Simulation summary

[DFT (PBEsol)] Ge(100)-(2×1) with coadsorbed OH and H (one pair per dimer, all OH along one edge of the dimer row), band of the O-H stretch of hydrogen-bonded OH bonded to Ge (one mode per cell) at the reacting site after the step O-H* + Hf(NMe2)4 → O-Hf(NMe2)3* + HNMe2, simulation cell of 1.3 nm² (remark: the product may have lower forms): harmonic frequency ω = 2980 1/cm